Calculated properties

| Formula | System | Theory | Remark | ¹¹⁵In quadrupolar coupling constant C_Q [MHz] |
|---|---|---|---|---|
| amorphous InGaZnO4 | In atom (bonded to 5 O; 3.20 Å from the defect) at interstitial H (charge -1; as H on metal; nearest metals In at 1.7 Å, Ga at 2.4 Å, In at 2.6 Å, In at 3.1 Å and In at 3.2 Å) | HSE06 on r2SCAN geometries | such values missed their lab check, which had only other elements; a learned potential made the glass; usually not the lowest form at this charge | 180 |